Calculated properties

| formula | symmetry | case | method | remark | result |
|---|---|---|---|---|---|
| CsCl-type AlPd | - | palladium 3d5/2 core state | HSE06 hybrid DFT | - | binding energy from the Fermi level 334.93 eV |
| zinc silicate-I | - | - | r2SCAN meta-GGA | - | rms displacement along one axis at 298 K (Zn) 0.087 Å; rms displacement along one axis at 298 K (Si) 0.074 Å; rms displacement along one axis at 298 K (O) 0.095 Å |
| SrSi$_{7}$P$_{10}$ | P1 | free carriers (electrons) | HSE06+SOC | - | highest power factor over relaxation time (with a coefficient of at least 100 microvolt per K, 300 K) 7.9 ×10¹⁰ W/(m K² s) |
| Zn$_{2}$Ba$_{3}$As$_{4}$ | C2/m | valence-band holes | r2SCAN+SOC | The undoped crystal's own electrons and holes change the coefficient by 10 μV/K or more up to 10²⁰ per cm³ at 300 K, up to 10²⁰ at 600 K and up to 10²⁰ at 900 K, and the second set's often at heavier doping and lower temperature too. Those values, of which some even have their sign reversed, hang on the overlap, and on giving electrons and holes the same relaxation time. r2SCAN can close a real gap. HSE06 gives these bands no gap | Seebeck coefficient at 900 K (doping 1e+18 per cm³) -16 μV/K; Seebeck coefficient at 900 K (doping 1e+19 per cm³) -15 μV/K; Seebeck coefficient at 900 K (doping 1e+20 per cm³) -1 μV/K; Seebeck coefficient at 900 K (doping 1e+21 per cm³) 33 μV/K |